Calculated properties

Crystal	Symmetry	Case	Theory	Remark	(ρλ)_c [10⁻¹⁶ Ω m²]
CaLa2AlO	P4/mmm	-	r2SCAN	-	30.93
tetragonal LaAuZn2Sn intermetallic	I4mm, tetragonal	in the SrAuZn2Sn lattice	r2SCAN	-	17.64
hexagonal NbRuZn intermetallic	P6_3/mmc, hexagonal	-	r2SCAN	-	6.067
TaVAl2	P4/mmm	-	PBEsol	-	8.867
tetragonal BaLu2Ag3 intermetallic	P4/mmm, tetragonal	-	r2SCAN	-	30.50
rhombohedral AgAl4 intermetallic	R-3m, rhombohedral	-	PBEsol	-	8.477
hexagonal PdCu5 intermetallic	P-62m, hexagonal	-	r2SCAN	-	9.546
tetragonal MgLaRu2Ge2 (magnesium lanthanum ruthenium germanide)	P4mm, tetragonal	-	r2SCAN	-	36.59
tetragonal Ag4Sc intermetallic	I4/m, tetragonal	-	PBEsol	-	15.55
tetragonal Ca2LaInN (calcium lanthanum indium nitride)	P4/mmm, tetragonal	-	r2SCAN	-	15.13
tetragonal Cd4SnSb (cadmium tin antimonide)	P4/mmm, tetragonal	in the Mg4SnSb lattice	PBEsol	-	15.28
tetragonal HfVGa intermetallic	P4/nmm, tetragonal	-	PBEsol	-	18.66
tetragonal Ag2HfZn3 intermetallic	P4/mmm, tetragonal	in the Mg2HfZn3 lattice	PBEsol	-	15.68
YNi2B2C	I4/mmm	-	r2SCAN	-	10.71
BaCu2As2	P4/mmm	-	PBEsol	doubtful: two programs disagree under PBEsol	16.74
BaGa5	P6/mmm	-	r2SCAN	-	31.65